DFT results

compound  space group  system  functional  remark  result
Y4RhIr2  #166  (0001) surface, Y termination above Ir  r2SCAN meta-GGA  -  γ_surf 0.95 J m⁻²
monoclinic ZrO2  -  N-Al pair (N_O–Al_Zr)  r2SCAN meta-GGA  the host may rearrange around Al_Zr–N_O(0)  metastable (1+/0) defect level above the top of the valence band 1.42 eV; metastable (0/1-) defect level above the top of the valence band 1.88 eV
monoclinic Ga2O3  -  Pd interstitial defect  DD-RSH-CAM  further charges may be stable  no-phonon line energy for hole trapping by the defect in charge state +1 2.99 eV; relaxation energy E_rel (hole capture, initial charge +1) 1.50 eV; mean phonon energy ħω for hole capture at q = +1 56 meV; lower bound on the HR factor for hole capture at charge +1 26.9; classical energy barrier for hole capture by multiphonon emission at charge +1 0.37 eV; peak emission energy E_em for hole capture at charge +1 (if radiative) 1.48 eV
hexagonal GaN  -  N-Sc pair (N_i–Sc_Ga)  HSE06 hybrid DFT  -  binding energy of the complex (positive if bound) for Fermi energy at the valence band edge 0.32 eV; binding energy of the complex (positive if bound) for Fermi energy at mid-gap 0.37 eV; binding energy of the complex (positive if bound) for Fermi energy at the conduction band edge 0.97 eV; binding energy of the complex (positive if bound) for neutral pair from neutral constituents 0.77 eV
Rb2Te3  Pnma  Se on Te's site, site 4c at 0.01 0.25 0.7  r²SCAN+rVV10 with HSE06 band edges  -  FWHM at 300 K of the luminescence from hole capture by a centre of charge -2 0.28 eV
La5Ni6In11  #65  (100) surface, a half layer of Ni termination above LaIn5  r2SCAN meta-GGA  -  E_vac − E_F 3.82 eV
YSc6Zr  #187  (0001) surface, YSc3 termination above Sc3Zr  r2SCAN meta-GGA  -  E_vac − E_F 3.69 eV
HgCd2Te2Se  #36  Hg-on-Cd antisite, optimal growth conditions for forming the defect  r²SCAN+rVV10 with HSE06 band edges  -  formation energy with the Fermi level at midgap 0.08 eV